Computed values

tungsten carbide (P6̄m2), WC-type, [21̄1̄0] tension under a constant hydrostatic pressure of 8 GPa, other stress components relaxed, stress and strain relative to the hydrostatic state / r2SCAN / d(W–C) of the most stretched bond at tensile strain ε = 27.5% 2.376 Å / d(W–C) of the most stretched bond at tensile strain ε = 30% 2.379 Å